First-principles data

With HSE06 ΔSCF on r2SCAN+rVV10 geometries, we obtain for a Sn atom (in C3H10NOSn; bonded to O, C and N, and to 2 O of the surface) of the adsorbed product of the step O-SnMe(NMe2)2* + H2O → O-SnMe(NMe2)(OH)* + HNMe2 (earlier: SnMe(NMe2)3 binds at O-H and loses NMe2 as HNMe2) on a-InGaZnO$_{4}$ (6.9 OH/nm²) (surface concentration Γ = 0.86 nm⁻²) (remark: not checked against measurements; one small patch, and a learned potential made the glass; the surface is metastable, as it has a lower form; the product may have lower forms) a core-level Sn 3d5/2 binding-energy shift (relative to Sn bonded to 3 N and C in gaseous SnMe(NMe2)3) of 0.22 eV.

Calculations on an O atom (bonded to 2 In and 2 Ga; 3.22 Å from the defect) at an O vacancy (charge 0; the missing O was bonded to 2 In and 2 Ga; nearest metals Ga at 1.6 Å, In at 2.1 Å, Ga at 2.2 Å, In at 2.4 Å and Ga at 3.4 Å) in amorphous In-Ga oxide (In:Ga = 2:1) with LAK on r2SCAN geometries (remark: such values missed their lab check; a learned potential made the glass; the structure isn't a minimum in HSE06; the sign means little, as η is near 1) yield a ¹⁷O quadrupole coupling C_Q (eQV_zz/h) of 2.15 MHz.

Calculations on (111)-oriented polar orthorhombic HfO$_{2}$ (space group Pca2_1) between short-circuited (0001)-oriented ruthenium electrodes (6 cation planes thick, hcp Ru strained to fit the film, abrupt single-domain model, polarization counted from cubic fluorite, with 1/2 F added for each outermost cation at its top interface, polarized away from the top interface, planes counted from the interface that the polarization points away from) with r2SCAN+rVV10 (remark: not checked against measurements) yield a DOS at the Fermi level in cation layer 1 of 0.019 per eV per cation, a DOS at the Fermi level in cation layer 2 of 0.0011 per eV per cation, a DOS at the Fermi level in cation layer 3 of 8.4e-05 per eV per cation, a DOS at the Fermi level in cation layer 4 of 0.00029 per eV per cation, a DOS at the Fermi level in cation layer 5 of 0.0055 per eV per cation and a DOS at the Fermi level in cation layer 6 of 0.12 per eV per cation.

Calculations on the band of the in-plane vibration of H bonded to three Mo (mixed with the up-and-down vibration of H bonded to three Mo; 2 modes per cell) at the reacting site after the step Me* → CH2* + H* (earlier: Me is adsorbed alone) on Mo(110) with no preadsorbed species (computational cell 1.1 nm² in area) with rev-vdW-DF2 (remark: not checked against measurements; the product may have lower forms) yield an infrared band strength per cell for out-of-plane polarisation of 0.4 km/mol.

With r2SCAN ΔSCF on r2SCAN+rVV10 geometries, we obtain for a C atom (bonded to 3 H and N; the lower in binding energy of 2 such) of intact adsorbed 1,3-dimethylimidazol-2-ylidene on hydroxylated monoclinic ZrO$_{2}$($\bar{1}$11) surface (4.5 bridging OH/nm²) (surface concentration Γ = 0.75 nm⁻²) (remark: its lab check passed, but had no case like this; a bond of the surface opens) a binding energy E$_{b}$ of the carbon 1s level with respect to the vacuum level of the surface without adsorbates (calibrated to one measured line) of 290.91 eV.

Calculations on the band of the torsion of OH bonded to Hf (one mode per cell) at the reacting site before the step O-H* + HfCl4 → O-HfCl3* + HCl on amorphous HfO$_{2}$ with a surface OH density of 6.7 nm⁻² (computational cell 1.2 nm² in area) with DFT (PBEsol) (remark: not checked against measurements; one small patch, and a learned potential made the glass) yield an infrared band strength per cell for out-of-plane polarisation of 27 km/mol.

Calculations on an ordered monolayer of the thiol C6H5F9S (R-SH → RS* + ½ H2, R = 1H,1H,2H,2H-perfluorohexyl) on bare Al(111) (2.9 molecules per nm², 1 per cell) with rev-vdW-DF2 (remark: not checked against measurements) yield a substrate work function before coating of 4.22 eV.

With r2SCAN ΔSCF on r2SCAN+rVV10 geometries, we obtain for a surface O atom (bonded to H and Si, and to Ga of the adsorbate; donating an H bond to O; level with the adsorbate-free surface's top heavy atom) beside intact adsorbed GaMe3 on α-quartz SiO$_{2}$(10$\bar{1}$0) bearing 7.6 vicinal Si-OH per nm² (surface concentration Γ = 0.76 nm⁻²) (remark: its lab check passed, but had no case like this) a binding energy E$_{b}$ of the oxygen 1s level with respect to the vacuum level of the surface without adsorbates (calibrated to one measured line) of 538.44 eV, an O 1s core-level shift with respect to the substrate line of 0.32 eV, a ΔBE_initial(O 1s) vs. substrate peak of 0.25 eV and a ΔBE_final(O 1s) vs. substrate peak of 0.07 eV.

Calculations on a surface Al atom (bonded to 3 N, and to Cl of the adsorbate; level with the adsorbate-free surface's top heavy atom; Al-N 1.84 to 1.95 Å, Al-adsorbate Cl 2.20 Å; one of 2 alike) beside intact adsorbed TaCl5 on bare AlN (10$\bar{1}$0) substrate (surface concentration Γ = 1.08 nm⁻²) with r2SCAN ΔSCF on r2SCAN+rVV10 geometries (remark: its lab check passed, but had no case like this; partly dissociated, with a bond stretched by over 18%; its calibration, in a metal, may not carry over; at best metastable, as a reacted form is lower) yield a binding energy E$_{b}$ of the aluminum 2p3/2 level with respect to the vacuum level of the surface without adsorbates (calibrated to one measured line) of 78.69 eV.

Calculations on aqueous-phase Ge–O bond scission by HF + H$_{3}$O⁺ in the GeO model cluster Ge(OH)-OGeOH (extra explicit H2O: 3, etchant: 1 mol/L, preassociated, mechanism: associative, path: alternative to lowest found) with PBE0-D3(BJ)/SMD//B3LYP-D4 (remark: this method missed its lab check; rough, as a constrained structure stands in for a saddle) yield a Gibbs energy of activation at 25 °C taken as the largest increase from the reactants or any preceding minimum of 30.8 kJ/mol.

Calculations on the gas-phase dissociation BMe2(hfac) → BMe(hfac) + CH3 (hfac: hexafluoroacetylacetonato) with PBE0-D3(BJ)//ωB97X-D3(BJ) (remark: not checked against measurements) yield a D_0 of 1.57 eV.

With DD-PBE0 on HSE06 geometries, we obtain for the complex formed by Ge at the Ga position and Ti at the Ga position in β-gallium(III) oxide (charge +1, spin 1/2, on the Ga site with 4 O at a mean 1.84 Å and the Ga site with 6 O at a mean 2.00 Å, about C1 symmetry, nucleus: Ga with 4 O at 1.82 to 1.88 Å, 3.32 Å from the atom with the most spin) an e²qQ/h for ⁶⁹Ga of 24.5 MHz and a Voronoi spin population of the atom of 0.003 electrons.

With rev-vdW-DF2, we obtain for the reaction Al(N(CH3)2)2(Cp)* → Al(N(CH3)2)2* + (Cp)* on Al-terminated RuAl(100) (remark: this method missed its lab check; an adsorbate's ring lies on the surface, and has nearly left its metal) an activation barrier relative to the adsorbed reactant of 0.41 eV.

With RPBE//rev-vdW-DF2, we obtain for Rh(CH$_{2}$CHCH$_{2}$)(CO)$_{2}$* + O* → Rh(CH$_{2}$CHCH)(CO)$_{2}$* + OH* on Rh(100) a transition-state energy relative to the separately adsorbed reactants of 0.88 eV.

With LAK on r2SCAN geometries, we obtain for an O atom (bonded to 4 Zn; 2.95 Å from the defect) at an O vacancy with one H 2.5 Å away (charge -1; as H on metal; the missing O was bonded to 2 In and 2 Zn; the metals nearest to the vacant site are In at 1.6 Å, In at 1.9 Å, In at 2.5 Å, Zn at 2.5 Å and Zn at 2.8 Å) in amorphous indium gallium zinc oxide with an atomic ratio of In:Ga:Zn = 5:1:6 (remark: such values missed their lab check; a learned potential made the glass; it may ionize in a larger cell; metals trap two of the electrons, and in HSE06 such forms are almost never as stable as charge +1; includes a lasting rearrangement of the glass) a ¹⁷O quadrupole coupling C_Q (eQV_zz/h) of -3.65 MHz.

With optB86b-vdW on r2SCAN geometries, we obtain for Re at an interstitial site in zirconium disilicide (space group Cmcm) (remark: not checked against measurements) a solution energy of Re relative to bulk Re of 0.81 eV.

With harmonic transition-state theory on optB88-vdW//rev-vdW-DF2, we obtain for Si$_{3}$H$_{8}$_ads + Cl_ads → SiH$_{3}$SiH$_{2}$SiH$_{2}$_ads + HCl_ads on mixed Si/Ti-terminated C54-TiSi$_{2}$(131) (a < b < c) (remark: the same calculation in rev-vdW-DF2 missed its lab check on barriers; close to its periodic image, so may depend on the cell's size; a reactant or product has no intact minimum) a 200 °C forward rate constant per site at unit coverages, log10(k/s⁻¹) of -10.1, a 300 °C forward rate constant per site at unit coverages, log10(k/s⁻¹) of -6.1 and a 400 °C forward rate constant per site at unit coverages, log10(k/s⁻¹) of -3.2.

Calculations on the Ru(acac)2(CO)$_{2}$* → Ru(acac)(CO)$_{2}$* + acac* step on Ru(0001) with 5.0 CH$_{3}$ per 100 Å² preadsorbed (1.59 nm² cell, acac: acetylacetonate) with optB88-vdW//rev-vdW-DF2 (remark: the same calculation in rev-vdW-DF2 missed its lab check on clean surfaces' barriers; any barrier to entering the layer is left out) yield a transition-state energy referenced to the vapour-phase reactant of -0.46 eV.

Calculations on Ca at the Hf position in ordered Hf$_{0.5}$Zr$_{0.5}$O$_{2}$ (space group P$\bar{1}$) (chemically ordered alloy) with r2SCAN with HSE06 band edges + a polaron self-interaction correction (remark: a charge may not be stable; such peaks were too low in GaN) yield a peak photon energy emitted if electron capture by the -1 charge state is radiative of 2.86 eV.

With DFT (r2SCAN), we obtain for an In atom (bonded to 4 O; 3.77 Å from the defect) at interstitial H (charge +1; as a hydroxyl; nearest metals Zn at 2.3 Å, In at 2.4 Å, In at 2.4 Å, In at 2.6 Å and In at 3.7 Å) in non-crystalline In-Zn oxide of metal composition In:Zn = 5:1 (remark: such values missed their lab check, which had only other elements; a learned potential made the glass) a quadrupole coupling constant C_Q of ¹¹⁵In of 185 MHz and an electric field gradient asymmetry parameter of 0.89.

With r2SCAN ΔSCF, we obtain for an In atom (with a share of the trapped electrons; neighbours O at 2.15, 2.21, 2.27, 2.36 and 2.36 Å; nearest metal In at 2.74 Å; 2.72 Å from the defect) at interstitial H (charge -1; as a hydroxyl; nearest metals Ga at 2.4 Å, In at 2.6 Å, In at 2.7 Å, In at 2.7 Å and In at 3.2 Å) in amorphous indium gallium zinc oxide with an atomic ratio of In:Ga:Zn = 10:1:1 (remark: not checked against measurements; a learned potential made the glass; metals trap two of the electrons, and in HSE06 such forms are almost never as stable as charge +1; includes a lasting rearrangement of the glass; without the cell's charged background, about 0.2 eV higher per unit of positive charge) a XPS chemical shift ΔE$_{b}$ of the In 3d level relative to its mean in the defect-free film of 0.00 eV.

With r2SCAN-D4//ωB97X-D3(BJ), we obtain for the product complex of the gas-phase ligand exchange Rh(Me-amd)(CO)2 + Si2H6 → RhH(CO)2 + CH3NC(CH3)N(CH3)SiH2SiH3 (singlet; Me-amd: N,N'-dimethylacetamidinate) (remark: not checked against measurements) a H(298 K) − ΣH(free reactants, 298 K) of -33.6 kJ/mol.

Calculations on Os diffusion via vacancies in molybdenum monocarbide (space group P$\bar{6}$m2) (replacing carbon, with a carbon-site vacancy as its partner) with optB86b-vdW on r2SCAN geometries (remark: not checked against measurements; activation energies built on it missed their lab check) yield a migration barrier within the (001) plane of 3.15 eV, an upper-bound activation energy for migration in three dimensions of 4.47 eV and an energy of the highest solute–vacancy exchange transition state above the lowest-energy solute–vacancy pair of 3.15 eV.

With r2SCAN ΔSCF on r2SCAN+rVV10 geometries, we obtain for an O atom (in CHO2; bonded to C; accepting 2 H bonds from O) of reacted HCOOH (split into CHO2 (on Zn) and H (on O)) on hydroxylated wurtzite ZnO(10$\bar{1}$0) with 3.0 on-top OH, 3.0 μ-OH and 3.0 H$_{2}$O per square nanometre (surface concentration Γ = 0.75 nm⁻²) (remark: other products may be lower) a binding energy E$_{b}$ of the oxygen 1s level with respect to the vacuum level of the surface without adsorbates (calibrated to one measured line) of 536.63 eV, an O 1s core-level shift with respect to the substrate line of 1.67 eV, a ΔBE_initial(O 1s) vs. substrate peak of 0.25 eV and a ΔBE_final(O 1s) vs. substrate peak of 1.42 eV.